Calculated properties

β-Li3AsO4, Cl substitutional on O (site 3 of 3), 1 in 16 by HSE06@PBE => theoretical largest gap near EF 3.158 eV, theoretical HOMO-LUMO gap 1.585 eV, cell spin magnetic moment 1 μB, maximum atom-resolved spin moment 0.218 μB
monoclinic NiCoFe2B4 [Pm] by PBE => cell parameter a 3.973 Å, b-axis length 2.984 Å, lattice parameter c 5.321 Å
trigonal InScAlN3 [P3m1], neutral Al vacancy, 24-atom cell, from the pure elements by PBE => ΔEf 7.04 eV
hexagonal Re(0001) surface [P6_3/mmc], 11.2 Å film by PBE => average nearest-neighbor distance 2.685 Å, film thickness measured between the outermost atomic centers 8.818 Å, shortest interatomic distance d_min 2.662 Å